Calculated properties

[r2SCAN+rVV10] rhombohedral rubidium sodium uranium sulfide (Rb3NaU3S8) (space group No. 166): electron density-of-states effective mass = 6.3 m0, 300 K effective density of conduction-band states NC = 4e+20 cm^-3, splitting between the lowest CB and the next like-spin CB = 0.02 eV, energy offset to the CBM of the other spin channel = 0.93 eV, valence-band hole effective mass = 9.7 m0, valence-band density-of-states effective mass = 8.6 m0
[r2SCAN+rVV10] triclinic cesium titanium selenide (CsTiSe3) (space group No. 2): electron density-of-states effective mass = 3.4 m0, 300 K effective density of conduction-band states NC = 1.6e+20 cm^-3, energy separation to the next conduction band = 0.22 eV, valence-band hole effective mass = 1.2 m0, valence-band density-of-states effective mass = 1.6 m0, NV (300 K) = 5.1e+19 cm^-3
[r2SCAN] Mg4In2Bi (space group I-42d): imaginary part of the interband dielectric function at 3 eV = 9.2, imaginary part of the interband dielectric function at 5 eV = 2.5
[r2SCAN] GdAgSi (space group P-62m): main component Vzz of the EFG tensor at Gd = 7.83 ×10²¹ V/m², (Vxx − Vyy)/Vzz at the Gd site = 0.43, unsigned quadrupole coupling constant (QCC) of Gd = 240 MHz, highest zero-field quadrupole resonance frequency of the Gd nuclei = 124 MHz, main component Vzz of the EFG tensor at Ag = -1.67 ×10²¹ V/m², (Vxx − Vyy)/Vzz at the Ag site = 0.21